{"formula": "B4 In3 Ir1 O12", "sg": "P-1", "case": "element: O", "xc": "r²SCAN-L", "mean ¹⁷O chemical shielding σ_iso [ppm]": 224, "spread in oxygen-17 nuclear shielding constants among sites [ppm]": 137}